DFT results

Q: What does DFT-LDA give for S_N (next to 1 Al, 1 Ge and 2 Mg) in MgAl2GeN4 in Pm, No. 6 (1 in every 16 substituted) (remark: doubtful: it includes the strain energy of another functional's geometry)?
A: The substitutional energy is 3.18 eV.

Task: estimate the HSE06 hybrid DFT result for As substituting for Se (site 4 of 6) in MgCd3Zn2Se6 in Cm (1 in 18) (remark: doubtful: it includes the strain energy of another functional's geometry).
Answer: substitutional energy 2.67 eV

Q: What does DFT (PBEsol) give for Hf_Nb in Nb2CSi in P6_3/mmc, No. 194 (1 in every 16 substituted)?
A: The substitutional energy is -0.35 eV.

Q: What does r2SCAN meta-GGA give for Pt substituting for Al in PdAl2 in Fm-3m (1 in 32) (remark: doubtful)?
A: The substitutional energy is 0.62 eV.

Task: estimate the vdW-DF result for Bi_Te (next to 1 Cd and 3 Zn) in Cd2Zn2S3Te in P3m1, No. 156 (1 in every 6 substituted) (remark: doubtful: it includes the strain energy of another functional's geometry).
Answer: substitutional energy 1.82 eV

Task: estimate the r2SCAN meta-GGA result for Zr_Sr in Sr2PdCu3Sn4 in C222, No. 21 (1 in every 6 substituted).
Answer: substitutional energy 1.67 eV

Q: What does AM05 give for Fe_Cu in rhombohedral beta-CuCNS (1 in every 8 substituted) (remark: doubtful: it includes the strain energy of another functional's geometry)?
A: The substitutional energy is 0.99 eV.

Q: What does rev-vdW-DF2 give for Ag_Rh in RhSn2 in I4/mcm, No. 140 (1 in every 8 substituted) (remark: doubtful: it includes the strain energy of another functional's geometry)?
A: The substitutional energy is 1.39 eV.

Q: What does DFT (PBEsol) give for Ag_Pd (site 2 of 3) in Pd5AuAl6 in P2/m, No. 10 (1 in every 20 substituted)?
A: The substitutional energy is 1.61 eV.

Task: estimate the optB88-vdW result for N_S (next to 1 Mo and 2 Nb) in NbMo2ReS8 in Pmm2, No. 25 (1 in every 16 substituted) (remark: doubtful: it includes the strain energy of another functional's geometry).
Answer: substitutional energy 1.38 eV

Task: estimate the PET-OMAD-S (machine-learned potential) result for Ag substituting for Al (next to 8 Al and 4 Ti) in TiAl2 in I41/amd (1 in 16).
Answer: substitutional energy 0.51 eV

Q: What does r2SCAN meta-GGA give for Cs_K in KNaCd2Sb2 in P-3m1, No. 164 (1 in every 4 substituted)?
A: The substitutional energy is -0.06 eV.